DFT results

C on Si's site with added H near the interface of SiO2 on the polar faces of 4H-SiC, 1.4 Å into the 4H-SiC from interface 2, the C face, (000-1), of 4H-SiC against SiO2; r²SCAN (remark: one site in one model; one charge is only metastable; includes a wider rearrangement of the stack; its depth differs with its charge; the same calculation in HSE06 missed its lab check); transition level above valence band of 4H-SiC (+3/+1) -0.07 eV; transition level above valence band of 4H-SiC (+2/+1) -0.89 eV